DFT results

With DFT-r2SCAN, we obtain for ScTi2N2 (01-18) (R-3m, #166) a vacuum work function of 2.92 eV. Calculations on Ag2Au3Zn3 (110) (Immm, #71) with DFT-PBEsol yield a vacuum work function of 4.67 eV.